Computed values

optB88-vdW//rev-vdW-DF2 gives the step in which adsorbed CH₂CCH₂ and adsorbed O react to give adsorbed CH₂CCH and adsorbed OH on Ru(101̄1) (remark: not checked against measurements) an energy of reaction with all species adsorbed separately of 0.08 eV.